DFT results

vdW-DF-C09 gives BiNaSeTe (space group R3m) an elastic modulus C$_{33}$ of 46.97 GPa, an elastic modulus C$_{44}$ of 24.17 GPa, a Poisson's ratio from the Hill-averaged bulk and shear moduli of 0.253, a polycrystalline longitudinal elastic wave velocity v$_l$ of 3.208 km s⁻¹, a polycrystalline shear wave velocity of 1.845 km s⁻¹ and an elastic Debye temperature θ$_D$ of 197.6 K.